crystal, case, theory, remark, result
amorphous SiO2 with 4.1×10¹⁴ OH/cm², "reaction [C2H3O2]* + Ti(NMe2)4 → NMe2* + [C2H3O2]Ti(NMe2)3 (Ti(NMe2)4 = tetrakis(dimethylamido)titanium) at a full inhibitor layer of acetic acid (bound by AcOH + OH* → C2H3O2* + H2O; 3.4 per nm²), less one molecule per cell,, 1.45 nm² cell", optB88-vdW//r2SCAN+rVV10, not checked against measurements; an unconfirmed saddle; one patch of a glass that a learned potential made; the slab has a lower form, transition-state energy (relative to the separated reactants) -0.33 eV; activation barrier (from the adsorbed state) 0.76 eV
amorphous HfO2 with 6.7×10¹⁴ OH/cm², "reaction [C5HF6O2]* + HfCp(NMe2)3 → NMe2* + [C5HF6O2]Hf(C5H5)(NMe2)2* (HfCp(NMe2)3 = (cyclopentadienyl)tris(dimethylamido)hafnium) at a full inhibitor layer of hexafluoroacetylacetone (enol) (bound by Hhfac + OH* → C5HO2F6* + H2O; 2.5 per nm²), less one molecule per cell,, 1.19 nm² cell", rev-vdW-DF2//r2SCAN+rVV10, "not checked against measurements; from a constrained structure, not a true saddle; one patch of a glass that a learned potential made; the reference layer relaxed to a lower form", transition-state energy (relative to the separated reactants) 1.32 eV; activation barrier (from the adsorbed state) 2.14 eV
clean TiN(100), "reaction iPrOH → C3H7O* + H* (by C-H scission, on the surface's metal atoms; iPrOH = isopropanol), 1.16 nm² cell", optB88-vdW//r2SCAN+rVV10, r2SCAN+rVV10 missed its lab check on barriers, transition-state energy (relative to the separated reactants) 0.90 eV
0.50 ML O/W(110) in the (2×1) phase (3-fold hollow sites), "reaction Hf(NMe2)4 → C8H23HfN4* + H* (by C-H scission, on the surface's metal atoms; Hf(NMe2)4 = tetrakis(dimethylamido)hafnium), 1.13 nm² cell", rev-vdW-DF2//r2SCAN+rVV10, r2SCAN+rVV10 missed its lab check on barriers, transition-state energy (relative to the separated reactants) -1.90 eV
bare ruthenium(0001), "reaction Hf(OtBu)4 → C16H35HfO4* + H* (by C-H scission; Hf(OtBu)4 = tetrakis(tert-butoxo)hafnium) at a full inhibitor layer of acetylacetone (enol) (bound by Hacac → C5H7O2* + ½ H2; 2.5 per nm²), 1.57 nm² cell", rev-vdW-DF2//r2SCAN+rVV10, "not checked against measurements; the inhibitors move aside, over an unknown barrier", "transition-state energy (relative to the separated reactants) 1.15 eV; activation barrier (from the adsorbed state) 2.14 eV; shift of the transition-state energy by the inhibitor (inhibited less uninhibited surface, each at its best site) 2.69 eV; reaction energy (from the separated reactants to the adsorbed products) 0.93 eV"
"amorphous Si3N4 film surface with NH2 and NH site densities of 4.3 and 4.3 nm⁻², respectively", "reaction N-H* + SiHCl3 → N-SiCl3* + H2, 1.16 nm² cell", optB88-vdW//r2SCAN+rVV10, r2SCAN+rVV10 missed its lab check on barriers; its edge-sharing tetrahedra may be unusually reactive; one patch of a glass that a learned potential made; other bonds change too; the slab has a lower form, transition-state energy (relative to the separated reactants) -0.02 eV
amorphous MgSiO3, "reaction Mg-O + H2O → Mg-OH + H-O of one molecule with one Mg-O bond, mean over 2 typical bonds", rev-vdW-DF2 on r2SCAN+rVV10 geometries, "barely checked against measurements; a learned potential made the glass; probably about 0.2 eV too low, to judge by coupled cluster on molecules; the search is unsure in glasses with a metal; many such bonds gave no path; the molecule may have easier ways to react; at some sites the attacked bond doesn't fully break; at some sites the product is barely a minimum", transition-state energy (relative to the free gas and the empty glass) 0.75 eV
amorphous Al2O3 with 7.2×10¹⁴ OH/cm², "reaction [C2F3O2]* + MoO2Cl2 → Cl* + [C2F3O2]MoO2Cl* at a full inhibitor layer of CF3COOH (bound by CF3COOH + OH* → C2O2F3* + H2O; 3.6 per nm²), 1.11 nm² cell", rev-vdW-DF2//r2SCAN+rVV10, not checked against measurements; one patch of a glass that a learned potential made; the slab has a lower form, transition-state energy (relative to the separated reactants) 0.85 eV; activation barrier (from the adsorbed state) 1.34 eV
bare molybdenum(110), "reaction Mo(cht)(CO)3 → Mo(cht)(CO)2* + CO* (Mo(cht)(CO)3 = tricarbonyl(cycloheptatriene)molybdenum) at a full inhibitor layer of aniline (bound by aniline → C6H6N* + ½ H2; 2.6 per nm²), less one molecule per cell,, 1.54 nm² cell", optB88-vdW//r2SCAN+rVV10, not checked against measurements; a spectator ligand has slipped on or left its metal; an unconfirmed saddle, "transition-state energy (relative to the separated reactants) -3.39 eV; activation barrier (from the adsorbed state) 1.15 eV; shift of the transition-state energy by the inhibitor (inhibited less uninhibited surface, each at its best site) 1.25 eV"
amorphous SiBCN with 8% H (modelled as Si28B24N54C8H10), "reaction B-C + HF → B-F + H-C of one molecule with one B-C bond, at one 1.59 Å bond picked for a low transition state, with the attacked B bonded to 2 N and 1 C, and the leaving C to 3 B and 1 Si at angles of 99°, 116° and 126° to the bond", PBE0-D3(BJ) on r2SCAN+rVV10 geometries, "barely checked against measurements; the glass is a bond-switching model; this glass's gap and easiest reactions may be those of defects; probably about 0.2 eV too low, to judge by coupled cluster on molecules", transition-state energy (relative to the free gas and the empty glass) 0.22 eV; activation barrier (from the molecule's lowest state beside the bond) 0.96 eV
bare copper(111), "reaction Ru(tmm)(CO)3 → Ru(tmm)(CO)2* + CO* (Ru(tmm)(CO)3 = tricarbonyl(trimethylenemethane)ruthenium) at a full inhibitor layer of 1,3-dimethylimidazol-2-ylidene (bound by IMe → C5H7N2* + ½ H2; 3.4 per nm²), less one molecule per cell,, 1.48 nm² cell", optB88-vdW//r2SCAN+rVV10, "not checked against measurements; the inhibitors move aside, over an unknown barrier", "transition-state energy (relative to the separated reactants) 0.87 eV; activation barrier (from the adsorbed state) 1.55 eV; shift of the transition-state energy by the inhibitor (inhibited less uninhibited surface, each at its best site) 0.91 eV; reaction energy (from the separated reactants to the adsorbed products) 0.16 eV"
amorphous WO3 with 4.1 OH per nm² (a model of tungsten's native oxide), "reaction C2H3O2* + H2O → AcOH + OH* at a full inhibitor layer of acetic acid (bound by AcOH + OH* → C2H3O2* + H2O; 3.4 per nm²), 1.46 nm² cell", optB88-vdW//r2SCAN+rVV10, r2SCAN+rVV10 missed its lab check on layers' densities and losses; a higher saddle may lie on the way; one patch of a glass that a learned potential made, transition-state energy (relative to the separated reactants) 0.90 eV